Simulation summary

AgGa2AsS2 in No. 186 / r²SCAN / shear modulus μ: 30 GPa / Young's modulus of elasticity: 78 GPa
Cr5C4N in Amm2, (071) surface, no spin / r²SCAN / γ_surf: 3.79 J m⁻²
AgInAl4Te8 in No. 5 / strained cells' stresses (r2SCAN+rVV10) / longitudinal modulus M passed to AMSET: 58 GPa
Ir2Al3 in No. 116, (113)-oriented surface / r²SCAN / γ_surf: 1.63 J m⁻²
NbMoSi2N5 in No. 156 / r²SCAN / net magnetization: 0.00 μB per atom
OsAsS in No. 61 / r2SCAN+rVV10 / net magnetization: 0.00 μB per atom
Ni2Ga3Ge in Pnma / r²SCAN / hyperbolic bandwidth: 0.00 eV / metric chroma (C*): 12 / CIE L*: 73 / a* (+ red, − green): 6 / CIE 1976 colour parameter b*: -10 / minimum plasma energy over polarizations: 6.60 eV
CrFe3Si4 in P21 / r²SCAN (remark: the magnetic order is undecided) / maximum local magnetic moment: 1.51 μ_B / saturation magnetic polarisation Js: 0.61 T / magnitude of the spin polarization at the Fermi level: 14 % / energy by which FM order is favored over the best competing order: 1 meV per magnetic atom
Cu5ZnPt2O8 in No. 71 / r2SCAN+U / volume: 11.5 Å^3/atom
Cu2InMoO4 in No. 166 / r2SCAN+U / net magnetization: 0.00 μB per atom
MoTc4Si3 in No. 140, (112)-oriented surface / r²SCAN / γ_surf: 2.35 J m⁻²
CaGa2P2 in P63/mmc / HSE / volume: 21.1 Å^3/atom